Task: estimate the r²SCAN+rVV10 result for TbNd₂Tl₃Te₆ (space group No. 12).
Answer: shortest Tb–Te bond length 3.10 Å, shortest Nd–Te bond length 3.17 Å and shortest Tl–Te bond length 3.42 Å

Q: What does r2SCAN meta-GGA give for Ru₂Mg₂P (space group No. 127)?
A: The shortest Ru–P bond length is 2.28 Å and the shortest Mg–Ru bond length is 2.68 Å.

Q: What does r²SCAN+rVV10 give for NbCs₃Cl₈ (space group No. 186)?
A: The shortest Nb–Cl bond length is 2.37 Å and the shortest Cs–Cl bond length is 3.16 Å.

Task: estimate the r2SCAN meta-GGA result for InEu₂SbO₇ (space group No. 74).
Answer: shortest Sb–O bond length 1.97 Å, shortest In–O bond length 2.14 Å and shortest Eu–O bond length 2.24 Å

Q: What does r2SCAN meta-GGA give for Rh₂Sc₃Ge₃ (space group No. 63)?
A: The shortest Rh–Ge bond length is 2.42 Å and the shortest Sc–Ge bond length is 2.78 Å.

Q: What does r2SCAN meta-GGA give for NaLuZn2F8 (space group I422)?
A: The shortest Zn–F bond length is 1.96 Å, the shortest Lu–F bond length is 2.23 Å and the shortest Na–F bond length is 2.36 Å.

Task: estimate the r2SCAN meta-GGA result for alpha-Na₂Si₂O₅.
Answer: shortest Si–O bond length 1.59 Å and shortest Na–O bond length 2.28 Å

Q: What does r²SCAN+U give for CrCaO₂I (space group No. 12)?
A: The shortest Cr–O bond length is 1.88 Å, the shortest Ca–O bond length is 2.25 Å and the shortest Ca–I bond length is 3.12 Å.

Task: estimate the r²SCAN+U+rVV10 result for KMnPuBr6 (space group P-31c).
Answer: shortest Mn–Br bond length 2.70 Å, shortest Pu–Br bond length 2.87 Å and shortest K–Br bond length 3.22 Å

Q: What does r2SCAN meta-GGA give for Ga₃Rh₄Y (space group No. 166)?
A: The shortest Rh–Ga bond length is 2.46 Å and the shortest Y–Rh bond length is 2.79 Å.

Task: estimate the r²SCAN+rVV10 result for Sn₂PuI₆ (space group No. 12).
Answer: shortest Sn–I bond length 3.18 Å and shortest Pu–I bond length 3.20 Å

Q: What does r2SCAN meta-GGA give for Ni₂ZrB₂ (space group No. 139)?
A: The nearest-neighbour B–B distance is 1.79 Å, the shortest Ni–B bond length is 2.15 Å and the shortest Zr–B bond length is 2.59 Å.

Task: estimate the r2SCAN meta-GGA result for FeNb₅ (space group No. 65).
Answer: shortest Nb–Fe bond length 2.71 Å and nearest-neighbour Nb–Nb distance 2.75 Å

Task: estimate the r2SCAN meta-GGA result for Ba2Pd2Ga (space group Fdd2).
Answer: shortest Pd–Ga bond length 2.60 Å and shortest Ba–Pd bond length 3.24 Å

Q: What does r2SCAN meta-GGA give for Sn₂Ni₂Y (space group No. 12)?
A: The nearest-neighbour Ni–Ni distance is 2.52 Å, the shortest Ni–Sn bond length is 2.53 Å and the shortest Y–Ni bond length is 3.00 Å.

Task: estimate the r2SCAN meta-GGA result for Pd₃Sc (space group No. 194).
Answer: nearest-neighbour Pd–Pd distance 2.79 Å and shortest Sc–Pd bond length 2.80 Å